Relaxed structures from a DFT study of an ordered monolayer of the alkyne C20H38 (R-C≡CH → RCC* + ½ H2, R = octadecyl) on bare Ag(111)

They can include metastable forms, forms that only their symmetry keeps from distorting, and reference structures, such as a clean host or a free molecule. Many lattices were held, and may come from another functional. Learned potentials proposed many of the starting structures, and made any amorphous part.

A slab (28 Ag, 40 C and 74 H atoms), relaxed in rev-vdW-DF2 with the first 14 atoms held:
142
Lattice="-10.089 -2.4964 0 0 -4.9927 0 0 0 54" pbc="T T F"
Ag -7.206 -5.825 1
Ag -4.324 -5.825 1
Ag -8.648 -3.328 1
Ag -5.765 -3.328 1
Ag -2.882 -3.328 1
Ag 0 -3.328 1
Ag -1.441 -0.832 1
Ag -8.648 -6.657 3.354
Ag -7.206 -4.161 3.354
Ag -4.324 -4.161 3.354
Ag -1.441 -4.161 3.354
Ag -5.765 -1.664 3.354
Ag -2.883 -1.664 3.354
Ag 0 -1.664 3.354
Ag -8.654 -4.983 5.746
Ag -5.795 -5.021 5.746
Ag -2.905 -5 5.692
Ag -7.24 -2.5 5.694
Ag -1.488 -2.521 5.726
Ag -0.015 -0.028 5.74
Ag -4.34 -2.497 5.752
Ag -5.797 -3.352 8.032
Ag -0.033 -3.321 8.048
Ag -7.255 -5.823 8.118
Ag -4.362 -5.846 8.137
Ag -2.912 -3.351 8.121
Ag -1.433 -0.879 8.064
Ag -8.712 -3.338 8.2
C -3.043 -5.091 9.718
C -7.354 -2.525 9.714
C -2.121 -5.119 10.556
C -6.442 -2.489 10.561
H -4.43 -2.812 11.005
H -0.171 -4.61 11.136
H -0.24 -2.096 11.226
C -5.362 -2.536 11.536
C -1.065 -5.111 11.559
H -5.177 -1.529 11.956
C -0.657 -1.514 12.069
H -6.075 -4.458 12.246
H -1.387 -4.493 12.418
H -1.562 -2.053 12.41
H -3.64 -4.382 12.612
C -5.61 -3.549 12.67
H -8.838 -3.362 12.848
H -8.766 -5.835 13.059
C -9.735 -3.9 13.211
C -4.301 -3.915 13.365
H -6.338 -3.131 13.388
H -3.786 -2.992 13.699
C -9.316 -5.241 13.815
H -0.08 -0.773 14.011
H -0.133 -3.332 14.065
H -5.091 -5.726 14.255
H -2.597 -0.918 14.277
C -4.465 -4.861 14.551
H -7.572 -4.479 14.852
H -7.403 -1.976 14.946
C -3.127 -5.369 15.086
C -8.465 -5.09 15.079
H -2.481 -4.507 15.347
H -5.019 -4.352 15.363
C -8.024 -6.422 15.683
H -9.038 -4.519 15.835
H -8.913 -7.061 15.854
H -1.442 -2.411 15.951
H -3.945 -2.132 16.05
C -3.262 -1.295 16.297
H -6.372 -5.622 16.832
H -6.121 -3.124 16.813
C -1.927 -1.858 16.781
C -7.246 -6.281 16.992
H -1.242 -1.023 17.029
H -3.751 -5.737 17.125
H -0.253 -3.906 17.643
C -6.771 -2.625 17.558
H -7.878 -5.767 17.741
H -2.758 -3.61 17.735
H -7.641 -3.297 17.691
C -2.068 -2.781 17.988
C -0.742 -3.361 18.475
H -4.834 -4.301 18.67
H -0.054 -2.535 18.743
H -2.555 -2.23 18.818
H -5.16 -1.814 18.754
C -6.016 -2.504 18.881
H -9.178 -2.935 19.342
H -1.592 -5.124 19.389
C -5.51 -3.841 19.418
H -6.359 -4.541 19.523
H -6.674 -2.033 19.638
C -0.905 -4.301 19.668
C -9.68 -2.397 20.171
H -8.992 -6.571 20.459
H -1.406 -3.761 20.496
H -3.593 -5.523 20.558
H -3.926 -3.025 20.646
C -4.777 -3.723 20.754
H -8.066 -4.505 21.026
H -0.469 -1.664 21.059
C -4.271 -5.057 21.299
H -5.121 -5.755 21.411
C -9.864 -3.348 21.352
H -5.454 -3.26 21.499
C -8.558 -3.958 21.855
H -7.858 -3.146 22.136
H -0.275 -0.314 22.182
H -2.685 -4.233 22.521
H -2.398 -1.76 22.473
C -3.544 -4.923 22.637
H -6.971 -6.09 22.679
H -9.453 -5.704 22.774
C -8.739 -4.9 23.045
C -3.054 -1.258 23.211
H -4.218 -4.44 23.372
H -3.916 -1.933 23.355
C -7.426 -5.524 23.517
H -6.704 -4.719 23.759
H -9.208 -4.349 23.884
H -5.822 -2.648 24.324
H -1.31 -3.02 24.442
H -1.401 -0.475 24.368
H -8.298 -2.262 24.487
C -2.302 -1.099 24.532
C -7.575 -6.448 24.725
H -2.932 -5.524 25.245
C -1.892 -2.424 25.171
C -6.25 -2.076 25.17
H -5.526 -6.26 25.386
H -2.799 -3.021 25.391
H -8.019 -5.885 25.57
H -7.093 -3.811 26.19
H -0.15 -1.688 26.217
H -0.117 -4.212 26.436
C -6.386 -2.988 26.388
C -1.073 -2.253 26.451
H -5.419 -3.438 26.668
C -0.709 -3.578 27.115
H -1.637 -1.623 27.163
H -6.763 -2.43 27.261
H -1.614 -4.145 27.388
H -0.12 -3.424 28.033
